Computed values

compound, symmetry, functional, E_form [eV atom⁻¹]
LiSrBi, "P6₃/mmc, No. 194", LDA, -0.92